{"formula": "AlGaScN3", "sg": "No. 44", "case": "+1.5% uniaxial strain along [010]", "xc": "PET-OMat-S (machine-learned potential)", "E_strained − E_unstrained [meV per atom]": 1.636, "uniaxial stress (tension positive) [GPa]": 3.457}
{"formula": "MnRb2Cl4Br2", "sg": "No. 139", "xc": "r²SCAN", "E_f [eV per atom]": -1.67}